First-principles data

| Crystal | Symmetry | Method | Remark | Mixing enthalpy with respect to Fm-3m CsCl and Fm-3m AgCl [meV per atom] |
|---|---|---|---|---|
| AgCsCl₂ | P4/mmm, #123 | PW91 | doubtful: it includes the strain energy of another functional's geometry | 250.9 |